At the MACE-MPA-0 (machine-learned potential) level, Au$_2$In$_2$SnSb in Amm2 shows a polycrystalline shear wave velocity of 1.001 km s⁻¹ and a Debye temperature from elastic wave velocities of 114.5 K.
At the PET-OMat-S (machine-learned potential) level, Ti$_8$Mn$_4$Be$_3$Os in Pm$\bar{3}$m shows a polycrystalline shear wave velocity of 3.190 km s⁻¹ and a Debye temperature from elastic wave velocities of 448.4 K.